At the HISS level, a Si dangling bond (backed by three C) with added F near the interface of nitrided SiO2 on the polar faces of 4H-SiC (0.7 Å into the 4H-SiC from interface 1, the Si face, (0001), of 4H-SiC against nitrided SiO2) (remark: one site in one model; shallow levels aren't counted; a lower structure may be missing) shows a stable charge state across the 4H-SiC band gap of 0.00 e.